| Formula | System | Method | Remark | Direct multiphonon-emission cross section for conduction-band electron capture at 300 K, q = +1 [cm²] |
|---|---|---|---|---|
| CdTe | Ge_Cd, total magnetic moment 1 μB for q = +1 and 0 μB for q = 0 | r2SCAN + one-dimensional multiphonon theory with HSE06 coupling | other routes probably dominate; such values missed their lab check badly, and real capture can be far faster | 3.4e-15 |